DFT results

Crystal, System, Theory, Remark, C_Q(⁶⁷Zn) [MHz]
amorphous In-Ga-Zn oxide (In:Ga:Zn = 1:1:2), "Zn atom (bonded to 4 O; 3.26 Å from the defect) at interstitial H (charge -1; as a hydroxyl; nearest metals Zn at 2.4 Å, Zn at 2.5 Å, In at 2.7 Å, Zn at 2.8 Å and Zn at 3.3 Å)", HSE06 on r²SCAN geometries, "such values missed their lab check; a learned potential made the glass; metals trap two of the electrons, and in HSE06 such forms are almost never as stable as charge +1; includes a lasting rearrangement of the glass", 20.5